DFT results

GGA-PBEsol predicts that Hf substituting for Bi in Bi2Si3O9 in P63/m (1 in 4) has a cell parameter a of 6.711 Å, a unit-cell parameter c of 9.855 Å, an average distance from the dopant site to its 3 nearest neighbors of 2.047 Å and a change in average atomic volume of 0.037 %.

HSE06@PBE predicts that ordered Ge₀.₅Si₀.₅O₂(001) in #113 (t_film = 16.7 Å) has a computed energy gap of 2.9 eV.